crystal; symmetry; system; theory; remark; result
monoclinic Hf₃Zr₂S₆Te₄; Cm; free-standing 2D crystal, 1 layer; HSE06+D3(BJ); doubtful: it includes the strain energy of another functional's geometry; ΔH_f -1.33 eV per atom
trigonal Ga₅AlN₃As₃; P31m; (101̄0) surface plane, 10.7 Å film; HISS; -; calculated E_g^dir 0.947 eV
MgFeCo3O8; R-3m; neutral Xe interstitial, 26-atom cell; HSE06; -; "net spin magnetic moment per cell 6 Bohr magnetons; largest local spin magnetic moment μ_spin 3.883 Bohr magnetons"
hexagonal Zr₁₀Ga₃Sb₃; P6̄2m; -; HISS; -; density of electronic states g(E) within roughly 0.4 eV on either side of the Fermi level 0.412 states/eV per atom
monoclinic Sr₃Au₄Al₂; C2/m; neutral Auᵢ defect, 27-atom cell; PBEsol; -; density of electronic states g(E) within roughly 0.4 eV on either side of the Fermi level 0.521 states/eV per atom
orthorhombic HfNiP; Pnma; (010) surface plane, 3.7 Å film; r2SCAN; -; electron work function 4.30 eV
trigonal Ag₅Cu₄; P31m; Cd(Ag) defect (next to 8 Ag and 4 Cu), 6.67% Cd; optB88-vdW; doubtful; density of electronic states g(E) within roughly 0.4 eV on either side of the Fermi level 0.315 states/eV per atom
rhombohedral Ti₈C₄NO₃; R3̄m; -; r²SCAN+rVV10; -; ΔH_f -1.92 eV per atom
Sc2TeSe; P63/mmc; -; r2SCAN; -; ΔH_f -1.63 eV per atom
Ti8Al2C3N3; P3m1; Nb substituting for Ti (site 4 of 8), 12.5% Nb; HISS; -; density of electronic states g(E) within roughly 0.4 eV on either side of the Fermi level 0.256 states/eV per atom
trigonal CsRbCdHgSb₂; P3m1; neutral V(Rb) defect, 24-atom cell; r2SCAN; doubtful; "net spin magnetic moment per cell 0.333 Bohr magnetons; largest local spin magnetic moment μ_spin 0.037 Bohr magnetons"
trigonal Na₃Li₃Zn₂NiO₆; P31m; -; PBEsol+SOC; -; net magnetic moment μ 0.13 μB per atom